Computed values

| Formula | Space group | Case | Functional | Result |
|---|---|---|---|---|
| LiCuZnHfS4 | P222 | -2% uniaxial strain along [010] | HSE | cell length a 5.442 Å; unit-cell parameter b 5.402 Å; cell length c 5.595 Å; theoretical density 4.468 g/cm3; mean nearest-neighbour distance 2.360 Å; smallest first-neighbour distance of lithium 2.392 Å |
| EuCuSF | P4/nmm | +2% uniaxial strain along [001], other dimensions held | GGA-PBEsol | mean nearest-neighbour distance 2.426 Å; smallest first-neighbour distance of sulfur 2.396 Å; largest S–ligand distance in the first coordination shell 2.396 Å |